DFT results

r²SCAN+rVV10 gives triclinic K₂SbAs₃Te₂ [P1̄, no. 2] a net magnetization of 0.00 Bohr magnetons per atom.